| formula | symmetry | system | method | 600 K Seebeck coefficient when doped to 1e+18 carriers per cubic centimeter [μV/K] | 600 K Seebeck coefficient when doped to 1e+19 carriers per cubic centimeter [μV/K] | 600 K Seebeck coefficient when doped to 1e+20 carriers per cubic centimeter [μV/K] | 600 K Seebeck coefficient when doped to 1e+21 carriers per cubic centimeter [μV/K] |
|---|---|---|---|---|---|---|---|
| diantimony trisulfide | P-1, No. 2 | holes in the valence band | HSE06+SOC | 650 | 452 | 257 | 96 |
| Sr₂PtO₃ | Immm, No. 71 | holes in the valence band | HSE06+SOC | 770 | 571 | 373 | 172 |